Calculated properties

r²SCAN+U run on NaCoTaO4 (space group P21/c) finished: maximum local magnetic moment = 2.59 μB, magnetic polarization J = 0.00 T
DFT (PBEsol) run on Na2FeN2 (space group Ibam) finished: maximum local magnetic moment = 1.27 μB, magnetic polarization J = 0.00 T, magnitude of the spin polarization at the Fermi level = 0.00 %, magnetic energy difference ΔE = E_other − EFM (lowest-energy other order) = -34 meV per magnetic atom
r2SCAN meta-GGA run on Ba1 Sb12 V4 (space group Im-3) finished: maximum local magnetic moment = 2.16 μB, magnetic polarization J = 0.00 T, magnitude of the spin polarization at the Fermi level = 0.00 %, magnetic energy difference ΔE = E_other − EFM (lowest-energy other order) = -8 meV per magnetic atom
r²SCAN+U+rVV10 run on Cl24 Mo5 Ni3 (space group P-31m) (remark: the magnetic order is undecided) finished: maximum local magnetic moment = 2.06 μB, magnetic polarization J = 0.18 T, magnetic energy difference ΔE = E_other − EFM (lowest-energy other order) = -60 meV per magnetic atom
r²SCAN+U run on Mg1 O2 V1 (space group R-3m) finished: maximum local magnetic moment = 2.18 μB, magnetic polarization J = 0.00 T, magnetic energy difference ΔE = E_other − EFM (lowest-energy other order) = -257 meV per magnetic atom
r2SCAN meta-GGA run on Al6 Cu1 Mn6 Ru16 Si1 V2 (space group Fm-3m) finished: maximum local magnetic moment = 2.96 μB, magnetic polarization J = 0.00 T, magnitude of the spin polarization at the Fermi level = 0.00 %, magnetic energy difference ΔE = E_other − EFM (lowest-energy other order) = -79 meV per magnetic atom
r²SCAN+rVV10 run on Mn1 N5 Zr3 (space group P2_1/c) finished: maximum local magnetic moment = 3.17 μB, magnetic polarization J = 0.00 T, magnetic energy difference ΔE = E_other − EFM (lowest-energy other order) = -29 meV per magnetic atom
r²SCAN+U run on Al1 Cu3 O12 Tc3 Y1 (space group R-3) finished: maximum local magnetic moment = 1.62 μB, magnetic polarization J = 0.34 T